{"formula": "β-TaON", "sg": "P21/c", "case": "(11-1) surface", "xc": "r²SCAN", "γ_surf [J/m2]": 1.44}
{"formula": "ThSbF", "sg": "I41md, tetragonal", "xc": "r2SCAN+rVV10", "calculated band-gap energy [eV]": 0.00}
{"formula": "W4Ni2Rh3Ir7", "sg": "Pm, monoclinic", "xc": "r²SCAN", "magnetic moment [μB/atom]": 0.00}
{"formula": "NbS3-HP", "sg": "P21/m", "case": "(20-1) surface", "xc": "r2SCAN+rVV10", "γ_surf [J/m2]": 0.32}
{"formula": "GeIrO2", "sg": "P-3, trigonal", "xc": "r²SCAN", "cell volume per atom [Å³/atom]": 16.1}
{"formula": "ZnAl", "sg": "R-3m", "xc": "r²SCAN", "magnetic moment [μB/atom]": 0.00}
{"formula": "MnPd4In", "sg": "Cmcm", "case": "(010) surface", "xc": "RPBE", "DFT-RPBE adsorption energy E_ads of O [eV]": 0.49, "*CO adsorption energy ΔE from RPBE [eV]": -0.90, "ΔE_O* − ΔE_CO* from RPBE [eV]": 1.39}
{"formula": "Pd4Sb (201)", "sg": "P-1, triclinic", "xc": "r²SCAN", "γ_surf [J/m2]": 1.21}
{"formula": "SrPbAl4O2(BO3)4", "sg": "P-1, triclinic", "xc": "HSE", "calculated band-gap energy [eV]": 5.45}
{"formula": "LiAc2AgO4", "sg": "P4/mmm, tetragonal", "case": "elements: metals", "xc": "r²SCAN", "lowest energy change on exchanging the positions of two dissimilar atoms [eV]": 3.74}
{"formula": "BaSrCaH4Br2", "sg": "P4/nmm, tetragonal", "xc": "r²SCAN", "bulk modulus B_0 [GPa]": 34}
{"formula": "Ba5Ge3O (112)", "sg": "P4/ncc, tetragonal", "xc": "r²SCAN", "remark": "on (112), N next to Ba, H to Ba and O", "dissociation barrier of adsorbed NH3 (r2SCAN) [eV]": 0.51, "r²SCAN transition state energy for dissociative chemisorption of NH3 [eV]": -0.18}